According to PBEsol at r2SCAN's lattice, Si on Hf's site next to Sr on Hf's site in HfO2 [Pca21] (charge -2, C1 symmetry) has an average Si–O bond length over 4 bonds to the defect Si of 1.695 Å.
At the HSE06 at r2SCAN's lattice level, the Si$_\text{Ga}$–Zn$_\text{Ga}$ center in β-gallia [C2/m] (net charge 0, gallium site of coordination number 4, defect symmetry C1) shows an average Si–O bond length over 4 bonds to the defect Si of 1.647 Å.